Computed values

- sodium aluminum sulfide (NaAlS₂) [C2]: PET-OMat-S (machine-learned potential) formation energy -1.20 eV per atom
- scandium indium nitride (Sc₅InN₆) [P2/m]: r2SCAN formation energy -1.80 eV per atom
- Cd₃PBr₂Cl [Pm]: PBEsol formation energy -0.67 eV per atom
- lutetium tungsten nitride (LuWN₃) [P2₁/m]: LDA formation energy -1.29 eV per atom
- cadmium tin diarsenide (CdSnAs₂) [P4̄m2]: LAK formation energy -0.20 eV per atom; vs experiment: CdSnAs2 (I-42d): formation enthalpy -60.7 kJ/mol, or -0.157 eV/atom
- barium strontium tin nitride (BaSr₂SnN) [P4/mmm]: LDA formation energy -0.78 eV per atom
- Rb₅HBr₃F [Cm]: WC (remark: doubtful: it includes the strain energy of another functional's geometry) formation energy -1.64 eV per atom
- Nb₂TaMo₃ intermetallic [P4mm]: HSE06 formation energy -0.14 eV per atom